Computed values

HSE06 + spin-orbit coupling run on junction between InxAl1−xN (x = 0.25) and AlxGa1−xN (x = 0.0625) grown on In0.125Ga0.875N(0001) finished: calculated bandgap of Al0.0625Ga0.9375N = 3.15 eV